Zn20Ru2U in Fd-3m by r2SCAN meta-GGA -> electronic density of states N(E_F) with SO coupling 0.30 per eV per atom